Simulation summary

Compound	Space group	Case	Method	Remark	Result
OH-terminated amorphous HfO2 (6.7 OH nm⁻²)	-	MoO2Cl2 adsorbed on a full inhibitor layer of (dimethylamino)trimethylsilane (bound by SiMe3(NMe2) + H* → SiC3H9* + C2H7N; 2.5 per nm²), A = 1.19 nm², P = 10 Pa	transition-state theory on optB88-vdW//r2SCAN+rVV10	not checked against measurements; one patch of a glass that a learned potential made; with estimated vibrations	log10 of the equilibrium fractional coverage by the intact molecule, ignoring reactions (400 °C) -5.8
fluorinated monoclinic HfO2(-111), with 18.3 F per nm²	-	reaction Hf(hfac)2* + F* + Hhfac(g) → Hf(hfac)3* + HF(g) at a top Hf atom (originally bonded to already come out onto the surface, 6.3 Å from its site, and has 6 F), in a rebuilt form of the surface, 1.31 nm² cell	RPBE//r2SCAN+rVV10	not checked against measurements; crowded by its periodic images; the surface has many rebuilt forms, and lower ones may exist; the surface is metastable, as it has a lower form	reaction energy of the ligand's uptake 1.98 eV
a-InGaZnO4 obtained at a quenching rate of 3 K ps⁻¹	-	In atom (bonded to 5 O at 2.04 to 2.37 Å), sample 1, generated by quenching, no defect introduced	r2SCAN with semicore states	such values missed their lab check, which had only other elements; a learned potential made the glass	quadrupole coupling C_Q of ¹¹⁵In -351 MHz
cubic MgO (100) slab model (rock salt, Fm-3m, 8 cation layers, no substrate)	-	(2×2) cell, 4 HF(ads)/35 Å² on each side	one-shot HSE06 on r2SCAN+rVV10 orbitals and geometries	not checked against measurements; it may have no barrier to the lower form; only metastable	surface energy (mean of both faces, relative to the crystal and free HF at 0 K) -1.30 J/m2; energy relative to the bulk rock salt (Fm-3m) phase and free HF at 0 K -178.3 meV per cation; energy change from the bare film (per HF taken up, negative if favorable) -1.249 eV
zinc- and hafnium-codoped wurtzite AlN, with 8.33% and 8.33% of cation sites occupied, respectively	-	(0001) film, in-plane biaxial strain -2%, a single quasi-random Al40Zn4Hf4N48 configuration	r2SCAN+rVV10	-	volume per cation site 21.10 Å³; c/a ratio 1.638; mean internal parameter u 0.3785; mean in-plane stress (positive if tensile) -9.1 GPa
c-indium(III) oxide	-	oxygen-vacancy-assisted migration of oxygen-site chlorine, path: the lowest for long-range travel, charge +3	DFT (r2SCAN)	a rival form or path lies close; not checked against measurements	lowest principal value of the saddle's elastic dipole less the ground state's orientation average (positive if it expands the crystal) -2.7 eV; middle principal value of the saddle's elastic dipole less the ground state's orientation average (positive if it expands the crystal) 6.6 eV; highest principal value of the saddle's elastic dipole less the ground state's orientation average (positive if it expands the crystal) 15.1 eV
wurtzite GaN	P63mc	Al on Ga's site next to interstitial N, charge +2, spin 1/2, about C1 symmetry, nucleus: Al with 4 N at 1.84 to 1.91 Å, part of the defect, 1.91 Å from the atom with the most spin	hybrid DFT (HSE06)	-	quadrupole coupling eQVzz/h of ²⁷Al 19.6 MHz; field-gradient asymmetry η 0.16; net spin on the atom (in its Voronoi cell) 0.012 electrons; net s spin on the atom (in its PAW sphere) 0.001 electrons; net p spin on the atom (in its PAW sphere) 0.003 electrons; net d spin on the atom (in its PAW sphere) 0.004 electrons
β-Si3N4	P63/m	Mg on Si's site, charge -2	DFT (PBEsol)	its small supercell probably lowers the symmetry	on-site force constant of Mg (softest direction) 14.7 eV/Å²; on-site force constant of Mg (intermediate direction) 17.4 eV/Å²; on-site force constant of Mg (stiffest direction) 20.3 eV/Å²
one NH3 molecule on free-standing pristine hexagonal bilayer SiO2	-	at the transition state for passing through	r2SCAN+rVV10	-	harmonic wavenumber of the guest with the sheet held still (7th highest mode) 513 cm-1; harmonic wavenumber of the guest with the sheet held still (8th highest mode) 361 cm-1; harmonic wavenumber of the guest with the sheet held still (9th highest mode) 284 cm-1; harmonic wavenumber of the guest with the sheet held still (10th highest mode) 208 cm-1; imaginary wavenumber along the path with the sheet held still 175 cm-1
gaseous SiMe(NCO)	-	name: (isocyanato)(methyl)silicon	ωB97M-V without VV10//ωB97X-D3(BJ)	not checked against measurements	mean static electronic polarizability 10.2 Å³
gaseous NbCl4(NCO)⁺	-	doublet, cation of: tetrachloro(isocyanato)niobium	ωB97X-D3(BJ)	-	highest Hirshfeld spin population on one Cl atom 0.50; Hirshfeld spin population on the isocyanato ligand 0.00
amorphous Al2O3 with 7.2 OH per nm²	-	reaction O-H* + SiMe2(C2H4CF3)(NMe2) → O-SiMe2(C2H4CF3)* + HNMe2 (SiMe2(C2H4CF3)(NMe2) = (dimethylamino)dimethyl(3,3,3-trifluoropropyl)silane), 1.11 nm² cell, gas at 10 Pa	transition-state theory on optB88-vdW//r2SCAN+rVV10	r2SCAN+rVV10 missed its lab check on sticking probabilities; a higher saddle may lie on the way; one patch of a glass that a learned potential made; the saddle covers only part of the step; the slab has a lower form	Arrhenius activation energy of the reaction from the adsorbed state (250 °C) 0.80 eV; log10 of the rate constant of the reaction from the adsorbed state in s⁻¹ (250 °C) 3.7; log10 of the reverse rate constant in s⁻¹ (250 °C) 12.7; log10 of the reaction probability per collision (250 °C) -3.6